DFT results

CPTiV [P6̄m2, no. 187] | r²SCAN (remark: metallic, and in good metals electrons carry most of the heat) | bulk over shear modulus 1.41 | longitudinal sound speed 9.17 km/s | transverse sound speed 5.53 km/s | mean sound speed 6.11 km/s | Debye temperature 801 K | minimum lattice thermal conductivity 2.2 W/(m K)
Ag₂Ca₅Si₂ [Cmce, no. 64] | r²SCAN | colour CIELAB (L*) 71 | colour CIELAB (a*) 5 | colour CIELAB (b*) -13 | colour CIELAB (C*) 14
Al₂CoCuPt₂Ti₂ [P4̄m2, no. 115] | r²SCAN | volume 14 Å³ per atom
BiK₂Te₄Y [P2/m, no. 10] | r2SCAN+rVV10 | bulk modulus 31 GPa
Nb₃O₂₄P₆Sb [R3, no. 146] | r²SCAN | nearest neighbours (P–O) 1.49 Å | nearest neighbours (Nb–O) 1.94 Å | nearest neighbours (Sb–O) 2.19 Å
AsF₉MoO [P2₁/c, no. 14] | r2SCAN+rVV10 | volume 13 Å³ per atom
Mg(H2PO4)2·4H2O [P-1] | r2SCAN+rVV10 shifted to the HSE06 gap | refractive index at 589 nm (at 39° from c) 1.50 | refractive index at 589 nm (at 31° from a) 1.51 | refractive index at 589 nm (at 45° from b) 1.54
C₆H₂₂Cl₄N₂Sn [P1̄, no. 2] | r2SCAN+rVV10 | formation energy -0.4 eV per atom
La₄RhRu₂ [Fdd2, no. 43] | r²SCAN | volume 26 Å³ per atom
BiO₃Rh [Cmcm, no. 63] | r²SCAN | shear modulus 65.3 GPa | Young's modulus 171 GPa | Poisson ratio 0.31 | density 9.81 g/cm³ | hydrostatic bulk modulus 150 GPa | universal anisotropy index 1.1
Ni₃Pt₄Ta₂ [C2/m, no. 12] | r²SCAN | formation energy -0.6 eV per atom
Zr3Ti2Co3 [Cmcm] | r²SCAN | volume 17 Å³ per atom